Formula  Symmetry  Functional  Result
C5H3N3O2  P21/c  r2SCAN+rVV10  nearest neighbours (H–N) 1.03 Å; nearest neighbours (C–H) 1.08 Å; nearest neighbours (C–N) 1.16 Å; nearest neighbours (C–O) 1.22 Å; nearest neighbours (C–C) 1.37 Å
ZrTi2NiPd3As4  Pm  DFT (r2SCAN)  nearest neighbours (Ni–As) 2.39 Å; nearest neighbours (Pd–As) 2.42 Å; nearest neighbours (Ti–As) 2.55 Å; nearest neighbours (Zr–As) 2.68 Å
La3Ru2Ga7  Cmmm  DFT (r2SCAN)  nearest neighbours (Ru–Ga) 2.35 Å; nearest neighbours (La–Ga) 3.16 Å
tricobalt tetrasulfide  C2/m  DFT (r2SCAN)  nearest neighbours (Co–S) 2.11 Å
SrLa3Au4  P4/mmm  DFT (r2SCAN)  nearest neighbours (La–Au) 3.23 Å; nearest neighbours (Sr–Au) 3.32 Å
Zr3Co2PdAl3  P-62m  DFT (r2SCAN)  nearest neighbours (Pd–Al) 2.53 Å; nearest neighbours (Co–Al) 2.65 Å; nearest neighbours (Zr–Co) 2.74 Å
CdInNpBr6  P-31c  r2SCAN+U  nearest neighbours (Cd–Br) 2.79 Å; nearest neighbours (Np–Br) 2.92 Å; nearest neighbours (In–Br) 3.30 Å
V4SiTe8  F-43m  r2SCAN+rVV10  nearest neighbours (Si–Te) 2.60 Å; nearest neighbours (V–Te) 2.67 Å
SrCaSi4  P-3m1  DFT (r2SCAN)  nearest neighbours (Si–Si) 2.41 Å; nearest neighbours (Ca–Si) 3.04 Å; nearest neighbours (Sr–Si) 3.16 Å
FeU3(PO4)6  R3  r2SCAN+U  nearest neighbours (P–O) 1.49 Å; nearest neighbours (Fe–O) 1.99 Å; nearest neighbours (U–O) 2.13 Å
Zr2PTe2  R-3m  r2SCAN+rVV10  nearest neighbours (Zr–P) 2.64 Å; nearest neighbours (Zr–Te) 2.90 Å
C18H16Cl2  P-1  r2SCAN+rVV10  nearest neighbours (C–H) 1.08 Å; nearest neighbours (C–C) 1.34 Å; nearest neighbours (C–Cl) 1.75 Å
CoSbO2I  P2_1/m  r2SCAN+U+rVV10  nearest neighbours (Co–O) 2.02 Å; nearest neighbours (Sb–O) 2.05 Å; nearest neighbours (Co–I) 2.61 Å
NaCa2YCl8  P2/m  r2SCAN+rVV10  nearest neighbours (Y–Cl) 2.63 Å; nearest neighbours (Ca–Cl) 2.67 Å; nearest neighbours (Na–Cl) 2.70 Å
La2Pd4AgGe3  P-4m2  DFT (r2SCAN)  nearest neighbours (Pd–Ge) 2.44 Å; nearest neighbours (Pd–Ag) 2.62 Å; nearest neighbours (La–Pd) 3.30 Å
titanium(III) sulfide  Cc  DFT (r2SCAN)  nearest neighbours (Ti–S) 2.35 Å